DFT results

At the DFT (r2SCAN) level, mückeite (BiCuNiS$_{3}$) shows a bismuth 6s occupation number per atom of 1.9, a centroid of the occupied Bi 6s PDOS (E$_{VBM}$ = 0) of -10.81 eV, a bismuth 6p occupation number per atom of 2.4, a copper 3d occupation number per atom of 9.7, a centroid of the occupied Cu 3d PDOS (E$_{VBM}$ = 0) of -2.13 eV and a nickel 3d occupation number per atom of 8.7.

At the r²SCAN+rVV10 level, monoclinic Tl$_{3}$Ac$_{2}$BiS$_{6}$ (space group C2/m, #12) shows an actinium 6d occupation number per atom of 1.8, an actinium 5f occupation number per atom of 0.5, a centroid of the occupied Ac 5f PDOS (E$_{VBM}$ = 0) of -3.16 eV, a sulfur 3p occupation number per atom of 4.6 and a centroid of the occupied S 3p PDOS (E$_{VBM}$ = 0) of -2.00 eV.